First-principles data

[r²SCAN with HSE06 band edges] InAl3As4 (space group P-43m), Mg on In's site, in the growth that favours it most: defect formation energy of the 0 charge state for EF at the valence band edge = 1.21 eV, defect formation energy of the -1 charge state for EF at the valence band edge = 1.30 eV
[r²SCAN with HSE06 band edges] Sr₃P₆O₆N₈ (space group P-3), Li incorporated on the Sr sublattice, Wyckoff position 2d (1/3, 2/3, 0.12), in equilibrium with the host's decomposition products (remark: further charges may be stable): defect formation energy of the 0 charge state for EF at the valence band edge = 3.23 eV, defect formation energy of the -1 charge state for EF at the valence band edge = 4.00 eV
[r²SCAN with HSE06 band edges] ScInO₃ (space group R-3), Zr incorporated on the Sc sublattice, under the most favorable growth conditions for the defect (remark: further charges may be stable): defect formation energy of the +1 charge state for EF at the valence band edge = -3.19 eV, defect formation energy of the -1 charge state for EF at the valence band edge = 6.66 eV
[r²SCAN with HSE06 band edges] ordered ZnSiAs₁.₅P₀.₅ (space group C2), H interstitial defect, under the most favorable growth conditions for the defect: defect formation energy of the +1 charge state for EF at the valence band edge = 0.96 eV, defect formation energy of the -1 charge state for EF at the valence band edge = 2.84 eV
[r²SCAN with HSE06 band edges] ferroelectric strontium bismuth tantalate, missing Sr atom, under the most favorable growth conditions for the defect (remark: further charges may be stable): defect formation energy of the -1 charge state for EF at the valence band edge = 3.96 eV, defect formation energy of the -2 charge state for EF at the valence band edge = 4.88 eV
[r²SCAN with HSE06 band edges] LaV₂O₆(IO₃) (space group Pbcm), Cl incorporated on the O sublattice, Wyckoff 4d, x = 0.48, y = 1.0, z = 0.25, chemical potentials from the competing phases the host would decompose into (remark: further charges may be stable): defect formation energy of the +1 charge state for EF at the valence band edge = 0.33 eV
[r²SCAN+rVV10 with HSE06 band edges] Al₂BiSb (space group I-42d), Bi self-interstitial, under the most favorable growth conditions for the defect (remark: further charges may be stable): defect formation energy of the +3 charge state for EF at the valence band edge = 2.28 eV, defect formation energy of the +2 charge state for EF at the valence band edge = 2.50 eV, defect formation energy of the +1 charge state for EF at the valence band edge = 2.74 eV, defect formation energy of the 0 charge state for EF at the valence band edge = 3.24 eV, defect formation energy of the -1 charge state for EF at the valence band edge = 3.97 eV, defect formation energy of the -2 charge state for EF at the valence band edge = 5.80 eV
[r²SCAN with HSE06 band edges] ZnBe₂S₃ (space group Fdd2), Zn on the S site, 16b lattice site, (x, y, z) = (0.02, 0.08, 0.62), growth limit where this defect forms most easily: defect formation energy of the -4 charge state for EF at the valence band edge = 20.41 eV